FeCrO$_{4}$ [I-4] was studied in DFT-r2SCAN, where its magnetic moment equals 0.67 Bohr magnetons per atom.

Within DFT-r2SCAN, Ti3V3BP2 [P-62m] is found to have a calculated bandgap of 0.00 eV.

Within DFT-PBE, PbSO4 [I41/a] is found to have a formation energy of -1.39 eV atom⁻¹. Experimentally, PbSO4 (orthorhombic, Pnma) has a formation enthalpy of -920 kJ/mol.

Th$_{3}$Ni$_{2}$PtP$_{4}$ [I-42d] was studied in DFT-HSE06, where its calculated bandgap equals 1.23 eV.